Calculated properties

Calculations on Cs2AuI [Fm-3m] (start: r²SCAN) with G0W0 from r²SCAN yield a least direct gap by G0W0 from r2SCAN of 5.08 eV and an excess of the least direct gap over the band gap by G0W0 from r2SCAN of 0.16 eV. Calculations on Nb1 O3 Sc1 [P3̄m1, trigonal] with DFT-r2SCAN yield a formation energy of -3.0 eV/atom.